Calculated properties

Ba2TiOF6 (Cc), Br substituting for F (site 2 of 6), 1 in 24 / DFT (LDA) / substitution energy E_sub: 3.67 eV